Compound & Space group & Case & Functional & Remark & Voronoi spin population of the atom [electrons] \\
\hline
diamond cubic Si & Fd-3m & interstitial W, charge +1, spin 1/2, about C3v symmetry, nucleus: W with 10 Si at 2.43 to 2.79 Å, part of the defect and with the most spin & DD-PBE0 on HSE06 geometries & sensitive to the k-mesh & 0.279 \\